| Crystal | Symmetry | System | Method | Remark | ΔH relative to P6/mmm [meV atom⁻¹] |
|---|---|---|---|---|---|
| titanium | Im-3m, No. 229 | under 2 GPa | AM05 | doubtful: it includes the strain energy of another functional's geometry | 118.3 |